Within r²SCAN, orthorhombic MgNi$_{3}$PdAg$_{4}$ (Imm2, No. 44) is found to have a crystal density of 9.259 g/cc, an average nearest-neighbor distance ⟨d$_{NN}$⟩ of 2.599 angstrom, a lattice constant a of 3.840 angstrom, a unit cell dimension b of 8.314 angstrom, a lattice parameter c of 8.294 angstrom and an average distance from Pd to its 12 nearest neighbors of 2.733 angstrom.

Within r²SCAN, triclinic ordered Cs$_{0.5}$Rb$_{0.5}$Hg (P$\bar{1}$, No. 2) is found to have a crystal density of 5.612 g/cc, an average nearest-neighbor distance ⟨d$_{NN}$⟩ of 3.406 angstrom, a lattice constant a of 7.070 angstrom, a unit cell dimension b of 7.467 angstrom, a lattice parameter c of 7.572 angstrom and an average distance from Cs to its 13 nearest neighbors of 4.213 angstrom.